Simulation summary

crystal  symmetry  case  functional  carbon-13 contact hyperfine coupling [MHz]  dipolar part of the ¹³C hyperfine interaction, (A∥ − A_iso)/2 [MHz]  net spin within the atom's Voronoi cell [electrons]
4H-silicon carbide  -  substitutional B impurity at the Si site next to a substitutional Mg impurity at the Si site, 4H polytype, charge +1, spin 1, on the quasi-cubic site of Si and the quasi-cubic site of Si, about C1 symmetry, nucleus: C with 4 Si at 1.88 to 1.90 Å, 2.93 Å from the atom with the most spin  DD-PBE0 on HSE06 geometries  5.76  3.16  0.057
C  Fd-3m  Al on C's site next to a vacancy of C, charge 0, spin 1/2, about Cs symmetry, nucleus: C with 4 C at 1.53 to 1.54 Å, 5.17 Å from the atom with the most spin, mean of 2 alike  DD-PBE0 on HSE06 geometries  7.90  2.06  0.014